Simulation summary

Q: What does DFT (PBEsol) give for Mn3V2PtC2 (Cm)?
A: The cell volume per atom is 10.2 Å3/atom.

Q: What does MACE-MPA-0 (machine-learned potential) give for Sr2Pd2Ga (C2/c)?
A: The cell volume per atom is 24.8 Å3/atom.

Q: What does DFT (PBEsol) give for TiTa2NiAl8 (Fmmm)?
A: The cell volume per atom is 15.2 Å3/atom.

Task: estimate the DFT (PBEsol) result for NaLiCaMgBr6 (R3).
Answer: cell volume per atom 27.0 Å3/atom

Task: estimate the DFT (PBEsol) result for manganese ditelluride (Pa-3).
Answer: cell volume per atom 20.6 Å3/atom

Q: What does DFT (PBEsol) give for FeCoPt3Ni4 (Cm)?
A: The cell volume per atom is 12.2 Å3/atom.

Q: What does Stillinger-Weber (force field) give for Cd2Hg2ZnSe2S3 (Cm)?
A: The cell volume per atom is 25.0 Å3/atom.

Task: estimate the PET-OMat-S (machine-learned potential) result for MgZrPdIn (F-43m).
Answer: cell volume per atom 19.6 Å3/atom